First-principles data

## Al₂Ag₂Te₃S [C2, no. 5], (1 0 1) surface plane
r2SCAN+rVV10 results
surface energy γ: 0.47 J/m^2

## Mg₄TeSe₂S [Pmn2₁, no. 31], (2 1 0) surface plane
DFT-r2SCAN results
surface energy γ: 0.48 J/m^2

## Cs₅P₂I [I4/mcm, no. 140], (2 1 1) surface plane
r2SCAN+rVV10 results
remark: perhaps lowered by a distortion
surface energy γ: 0.31 J/m^2

## tetragonal indium monotelluride [I4/mcm, no. 140], (1 1 0) surface plane
RPBE results
remark: may be polar
surface energy γ: 0.22 J/m^2

## ZnY₃N [Pnma, no. 62], (1 0 0) surface plane
DFT-r2SCAN results
surface energy γ: 1.36 J/m^2

## Pb₂CsI₅ [I4/mcm, no. 140], (0 0 1) surface plane
r2SCAN+rVV10 results
surface energy γ: 0.22 J/m^2

## CaCs₂Te₂ [Ibam, no. 72], (0 1 0) surface plane
DFT-r2SCAN results
surface energy γ: 0.13 J/m^2

## OsTaZr [Imma, no. 74], (0 1 3) surface plane
DFT-r2SCAN results
surface energy γ: 2.76 J/m^2